{"compound": "a-InGaO (In:Ga = 2:1)", "system": "Ga atom (neighbours O at 1.83, 1.91 and 1.92 Å; H at 1.53 Å; nearest metal Ga at 3.16 Å; 1.53 Å from the defect) at an O vacancy with one H 4.1 Å away (charge -1; as H on metal; the missing O was bonded to 1 In and 2 Ga; the metals nearest to the vacant site are In at 1.6 Å, In at 1.6 Å, In at 2.9 Å, In at 3.2 Å and Ga at 3.5 Å)", "method": "LAK ΔSCF on r²SCAN geometries", "remark": "not checked against measurements; a learned potential made the glass; metals trap two of the electrons, and in HSE06 such forms are almost never as stable as charge +1; without the cell's charged background, about 0.2 eV higher per unit of positive charge", "XPS chemical shift ΔE_b of the Ga 2p level relative to its mean in the defect-free film [eV]": -0.36}